First-principles data

oxygen interstitial defect in amorphous In-Ga-Zn oxide of metal composition In:Ga:Zn = 4:2:3, at a site where it rests at charge 0 as a peroxide ion, with O bonded to In at 2.14 Å, In at 2.25 Å, In at 2.34 Å, and O bonded to In at 2.15 Å; HISS (remark: a learned potential made the glass; not checked against measurements, and a related check on crystals missed; a single hole may be bound too weakly; one site in one model); transition level below conduction band (0/-1) 0.67 eV; transition level above valence band (0/-1) 2.47 eV
O vacancy in the interfacial region between an amorphous Al2O3 film and the ZnO(11-20) substrate, distance to interface 2 = 0.8 Å, in a-Al2O3, nearest neighbors 2 × Al, 1 × Zn; TASK (remark: one site in one model; includes a wider rearrangement of the stack; not converged with the cell's size; a lower structure may be missing; the same calculation in HSE06 missed its lab check); transition level above valence band of ZnO (+2/0) 1.92 eV
Ti2AlN (#194), B at a vacancy trap on the N sublattice, boron with 6 Ti in its first coordination shell; DFT-r2SCAN (remark: rough, from a coarse k-mesh); relaxation volume 5.7 Å³
m-ZrO2, interstitial iron (Fe_i), at the lowest point of the migration energy curve; DFT-HSE06 (remark: a rival form or path lies close; the supercell may bias an open shell's anisotropy; not checked against measurements); lowest principal value of the elastic dipole (positive if it expands the crystal) (charge +3, Fermi level at the valence band top) 3.2 eV; middle principal value of the elastic dipole (positive if it expands the crystal) (charge +3, Fermi level at the valence band top) 12.5 eV; highest principal value of the elastic dipole (positive if it expands the crystal) (charge +3, Fermi level at the valence band top) 17.2 eV
α-Al2O3, ruthenium substitutional on aluminum (Ru_Al), charge +2, spin 3/2, about C3 symmetry, nucleus: Al with 6 O at 1.80 to 2.08 Å, 2.74 Å from the atom with the most spin; r2SCAN on HSE06 geometries; quadrupole coupling eQVzz/h of ²⁷Al 8.33 MHz; net spin on the atom (in its Voronoi cell) 0.002 electrons
Mo3Si (Pm-3n), free-standing 0.87 nm diameter [110] nanowire, 28 atoms per repeat, as Mo21Si7; DFT-r2SCAN (remark: not checked against measurements); excess energy over the bulk crystal (0 K) 1.294 eV/atom; excess energy per nominal surface area (0 K) 3.08 J/m²
Hf-doped InAs (F-43m, 5.6×10²⁰ cm⁻³, 3.12% of In sites substituted), neutral dopants in a periodic supercell, lattice constants fixed at the undoped r2SCAN+rVV10 values, without SOC; DFT-r2SCAN (remark: not checked against measurements; the sampled k-points may miss some valleys; dopant states pin the Fermi level, so the carrier count is an estimate); Fermi level above the conduction band edge 1.139 eV
an extra Pd atom in amorphous Si3N4, Fermi level at mid-gap; PBEsol on r2SCAN geometries (remark: not checked against measurements; a learned potential made the glass; the guest binds to a flaw of the glass in some cells); most stable charge state 0.00 e
Si (Fd-3m), interstitial Fe at the Frank partial of vacancy type, Burgers vector 1/3⟨111⟩, line along ⟨110⟩, fault plane (111), core structure: 5/7 ring, with every atom fourfold, one defect per 15.4 Å of line; DFT-r2SCAN; distance from Fe to its nearest atom (at the core, charge +1) 2.32 Å; Löwdin charge of Fe (at the core, charge +1) 0.76 e; Hirshfeld moment of Fe (at the core, charge +1) 2.50 μB; distance of its best site from the core's centre (charge +1) 1.9 Å; excess Voronoi volume of its best site in the clean core (charge +1) 2.8 %
non-crystalline Ga-Zn oxide of metal composition Ga:Zn = 1:1, O atom (neighbours Ga at 1.82 Å (which has 4 O), Zn at 2.01 Å (3 O), Zn at 2.07 Å (4 O), Ga at 2.10 Å (5 O); 2.61 Å from the defect) at an O vacancy with one H 2.2 Å away (charge -1; as H on metal; the missing O was bonded to 1 Ga and 3 Zn; the metals nearest to the vacant site are Zn at 1.5 Å, Zn at 1.9 Å, Zn at 2.1 Å, Ga at 2.3 Å and Ga at 3.4 Å); r2SCAN ΔSCF (remark: not checked against measurements; a learned potential made the glass; the structure isn't a minimum in HSE06; metals trap two of the electrons; without the cell's charged background, about 0.2 eV higher per unit of positive charge); core-level O 1s binding-energy shift (relative to its element's mean in the defect-free film) -0.56 eV
amorphous In-Ga-Zn-O (In:Ga:Zn = 2:3:1), Ga atom (bonded to 4 O; to 5 O without the defect; 2.49 Å from the defect) at an O vacancy holding two H (charge 0; as two H on metals; the missing O was bonded to 2 In and 2 Ga; nearest metals Ga at 2.2 Å, In at 2.3 Å, In at 2.4 Å, Ga at 2.5 Å and In at 3.4 Å); DFT-r2SCAN (remark: not checked against measurements; a learned potential made the glass; with the core hole its sign may differ); initial-state Ga 1s binding-energy shift (relative to its element's mean in the defect-free film) 0.10 eV; initial-state Ga 1s binding-energy shift (relative to the same atom without the defect) -0.30 eV
a free-standing (001) film of 6 cation layers cut from antipolar orthorhombic (Pbca) ZrO2, indexed on a 10.1 × 5.3 × 5.1 Å cell, bare, doped with 2 Y for Zr and 1 O vacancy per 53 Å² cell, dopants in the middle layers; r2SCAN+rVV10 (remark: not checked against measurements; the doped film is only metastable); mean effective coordination number of Y 6.95; mean bond length of Y 2.292 Å; mean Bader charge of Y 2.25 e; shortest distance from Y to Y 4.87 Å; shortest distance from Y to O vacancy 3.28 Å; mean change in the bond vectors far from the dopants 0.14 Å